According to HSE, a Si atom (bonded to 1 H at 1.46 Å, 1 O at 1.64 Å and 2 Si at 2.33 to 2.35 Å; 0.7 Å into the Si from the interface) in a stack of SiO2 film on the Si(001) substrate in model 3 (remark: one small model of the interface) has a q_IAO(Si) in the ground state of 0.70 e. According to HSE, a Si atom (bonded to 3 C at 2.00 to 2.02 Å; 0.0 Å from the defect's centre; 0.4 Å into the 4H-SiC from the interface at the Si face (0001) of 4H-SiC) at a Si dangling bond (backed by three C) (charge -1; 0.4 Å into the 4H-SiC from the interface at the Si face (0001) of 4H-SiC) in a stack of SiO2 on the polar faces of 4H-SiC (model 3) (remark: one small model of the interface) has a q_IAO(Si) in the ground state of 0.25 e. At the HSE level, a Si atom (bonded to 1 H at 1.49 Å, 2 Si at 2.33 to 2.36 Å and 1 Ge at 2.38 Å; 0.7 Å into the Si0.75Ge0.25 from the interface) in a stack of nitrided SiO2 on Si0.75Ge0.25(110) strained to Si (remark: one small model of the interface) shows a q_IAO(Si) in the ground state of 0.04 e.